First-principles data

Q: What does hybrid DFT (HSE06) give for BiSF in P4/nmm?
A: The calculated band gap is 2.4 eV.

Q: What does hybrid DFT (HSE06) give for TiTcPtAl in No. 216?
A: The calculated band gap is 0.7 eV.